First-principles data

compound, space group, case, theory, volume per atom [Å³ per atom]
NbReSn₂S₈, No. 25, -, PBE+D3(BJ), 20.3
CoIr₂NiSi₄, No. 6, -1.5% (001) biaxial strain, GGA-PBE, 13.2